Calculated properties

ZnY₂Pd₃ in P4/mmm, #123, +2% biaxial strain parallel to (001) by DFT (LDA) (remark: doubtful: the k-mesh, or the interpolation on it, may be too coarse) → DOS near E_F (about ±0.2 eV) 0.486 states/eV per atom, total energy per atom referenced to zero strain 7.800 meV atom⁻¹, mean in-plane normal stress in the tension-positive convention 3.237 GPa
Zr₃S₂Te₂Se₂ in P1, #1, P1-type order, 40% pairs of dissimilar atoms by rev-vdW-DF2 → energy relative to the P1 ordering with 67% unlike pairs -0.793 meV atom⁻¹
MnBi₂AlO₆ in R3, #146 by DFT-PBEsol → density 8.545 g/cm^3, average distance from each atom to its closest neighbor 2.003 angstrom, unit cell dimension a 5.456 angstrom, lattice constant c 13.48 angstrom, ⟨d_NN⟩ (Mn site, 6-fold coordination) 2.008 angstrom
Ti₃Mo₂Al in P4/mmm, #123, at a pressure of 4 GPa by optB88-vdW → average volume per atom 16 A^3/atom